First-principles data

DFT (PBE) run on MgSc3Ag4 [Im-3m] finished: transverse speed of sound in a polycrystal = 2.140 km/s, elastic Debye temperature = 263.5 K
DFT (PBE) run on Na4SbVAs4 [I222] finished: transverse speed of sound in a polycrystal = 1.652 km/s, elastic Debye temperature = 182.6 K
SevenNet-l3i5 (machine-learned potential) run on Ti2ZrNbSi8 [Cm] finished: transverse speed of sound in a polycrystal = 3.948 km/s, elastic Debye temperature = 530.6 K
MACE-MPA-0 (machine-learned potential) run on LaYNb2O8 [P2] finished: transverse speed of sound in a polycrystal = 3.145 km/s, elastic Debye temperature = 441.2 K
PET-OMat-S (machine-learned potential) run on Hf2VC3 [Immm] finished: transverse speed of sound in a polycrystal = 3.972 km/s, elastic Debye temperature = 580.9 K
PET-MAD-S 1.6 (machine-learned potential) run on TiNbCN [I-4m2] finished: transverse speed of sound in a polycrystal = 4.873 km/s, elastic Debye temperature = 733.9 K
SevenNet-0 (machine-learned potential) run on HfZrTi6N8 [Amm2] finished: transverse speed of sound in a polycrystal = 4.287 km/s, elastic Debye temperature = 655.8 K
rigid-ion Morse (force field) run on MgZnScAl3O8 [R3m] finished: transverse speed of sound in a polycrystal = 4.503 km/s, elastic Debye temperature = 695.8 K
PET-OMAD-S (machine-learned potential) run on Hf3Zr [Imm2] finished: transverse speed of sound in a polycrystal = 1.882 km/s, elastic Debye temperature = 223.9 K
SevenNet-l3i5+D3(BJ) (machine-learned potential) run on Mg3Zn2CdS3Se3 [P31m] finished: transverse speed of sound in a polycrystal = 2.065 km/s, elastic Debye temperature = 242.0 K
SevenNet-l3i5 (machine-learned potential) run on Ba3SrZr4O12 [Pm] finished: transverse speed of sound in a polycrystal = 3.658 km/s, elastic Debye temperature = 489.8 K
SevenNet-l3i5 (machine-learned potential) run on Mg2CdZn3O6 [Cm] finished: transverse speed of sound in a polycrystal = 2.747 km/s, elastic Debye temperature = 391.4 K
SevenNet-l3i5 (machine-learned potential) run on TaNbMo2Ir4Si4 [Pm] finished: transverse speed of sound in a polycrystal = 2.198 km/s, elastic Debye temperature = 301.0 K
PET-MAD-S 1.6 (machine-learned potential) run on Na3AgF4 [Pm-3m] finished: transverse speed of sound in a polycrystal = 2.363 km/s, elastic Debye temperature = 332.8 K
r2SCAN+rVV10 run on Cs4AgAu3O4 [Fmm2] finished: transverse speed of sound in a polycrystal = 1.257 km/s, elastic Debye temperature = 141.6 K
PET-OMat-S (machine-learned potential) run on ZrV2W3Si3 [Amm2] finished: transverse speed of sound in a polycrystal = 3.091 km/s, elastic Debye temperature = 415.1 K
SevenNet-0 (machine-learned potential) run on SrCa5SnGeO2 [Amm2] finished: transverse speed of sound in a polycrystal = 2.853 km/s, elastic Debye temperature = 332.6 K
DFT (r2SCAN) run on AlIn3N4 [P-43m] finished: transverse speed of sound in a polycrystal = 3.305 km/s, elastic Debye temperature = 455.2 K
SevenNet-l3i5 (machine-learned potential) run on Gd2LuScO6 [P21/c] finished: transverse speed of sound in a polycrystal = 2.969 km/s, elastic Debye temperature = 416.4 K
DFT (PBE) run on ScGa2AlN4 [Cm] finished: transverse speed of sound in a polycrystal = 4.774 km/s, elastic Debye temperature = 734.7 K
MACE-MPA-0 (machine-learned potential) run on HfZrSnGeO8 [Pmmm] finished: transverse speed of sound in a polycrystal = 3.645 km/s, elastic Debye temperature = 526.8 K
MACE-MPA-0 (machine-learned potential) run on Ta4NbVN6 [P3] finished: transverse speed of sound in a polycrystal = 2.595 km/s, elastic Debye temperature = 391.6 K
DFT (PBE) run on Sc2AlInN4 [Pmmm] finished: transverse speed of sound in a polycrystal = 5.070 km/s, elastic Debye temperature = 743.8 K
PET-MAD-S 1.6 (machine-learned potential) run on CdHg4STe4 [Cm] finished: transverse speed of sound in a polycrystal = 1.322 km/s, elastic Debye temperature = 137.6 K
PET-OMAD-S (machine-learned potential) run on HfZr2TiSi3Ge [Pm] finished: transverse speed of sound in a polycrystal = 3.498 km/s, elastic Debye temperature = 451.2 K
DFT-LDA run on InGa3Sb4 [P-43m] (remark: doubtful) finished: transverse speed of sound in a polycrystal = 1.791 km/s, elastic Debye temperature = 194.4 K
MACE-MPA-0 (machine-learned potential) run on Zr3SnSi4S2O14 [Pm] finished: transverse speed of sound in a polycrystal = 3.359 km/s, elastic Debye temperature = 476.4 K
MACE-MPA-0 (machine-learned potential) run on Pt3PdBi7Sb [R3] finished: transverse speed of sound in a polycrystal = 1.464 km/s, elastic Debye temperature = 165.2 K
DFT (PBE) run on Mg3SbAs [C2/m] finished: transverse speed of sound in a polycrystal = 2.250 km/s, elastic Debye temperature = 259.3 K
EAM (force field) run on TaW3Mo2 [Amm2] finished: transverse speed of sound in a polycrystal = 2.840 km/s, elastic Debye temperature = 373.9 K
GFN1-xTB (tight binding) run on Al4P2AsSb [Pmm2] finished: transverse speed of sound in a polycrystal = 2.870 km/s, elastic Debye temperature = 340.5 K
PET-OMat-S (machine-learned potential) run on Au4As5P [Cm] finished: transverse speed of sound in a polycrystal = 1.517 km/s, elastic Debye temperature = 179.6 K